{"formula": "clean Pd(111)", "case": "reaction WCl5 → WCl4* + Cl* (dissociative adsorption), in-plane supercell area 1.05 nm²", "xc": "r2SCAN+rVV10", "remark": "its electronic state is in doubt; r2SCAN+rVV10's magnetism here may be an artefact", "d(W–Cl) at the TS (bond cleaved) [Å]": 3.10, "lower bound on the size of the imaginary frequency along the reaction coordinate at the TS [cm⁻¹]": 54}